Calculated properties

Sc-Au-Zn compound Sc4AuZn3 (P4/mmm, tetragonal) / r2SCAN / ρλ along the worst axis: 19.6 ×10⁻¹⁶ Ω m²
AgFe2Cl8 (silver iron chloride) (C2/m, monoclinic) / HSE06 / magnitude of the largest Fe magnetic moment within atomic spheres: 3.87 μB / magnitude of the largest Ag magnetic moment within atomic spheres: 0.38 μB / magnitude of the largest Cl magnetic moment within atomic spheres: 0.18 μB
C9H10BF3N3P (P21, monoclinic) / r2SCAN+rVV10 / electron m* (∥ a): 1.4 m_0 / me*[010]: 16 m_0
CeFeBr6 (cerium iron bromide) (P-31m, trigonal) / r2SCAN+U+rVV10 / average QTAIM atomic volume of Ce: 18.6 Å³ / average QTAIM atomic volume of Fe: 11.5 Å³ / average QTAIM atomic volume of Br: 37.0 Å³